Formula; Space group; System; Theory; Remark; Result
Ni5BiIn9; P31m; -; BEEF-vdW; -; mean density of states in a window of roughly ±0.4 eV centred on EF 0.447 states/eV per atom
Ag2Zn3Ga3; R32; -; r²SCAN; -; bulk modulus B 89 GPa
CoNi5; P-62m; -; MS-B86bl; doubtful: it includes the strain energy of another functional's geometry; E_form 0.03 eV atom⁻¹
C9H5N; P-1; at p = 1.5 GPa; r2SCAN+rVV10; doubtful; electron effective mass 2.52 m_e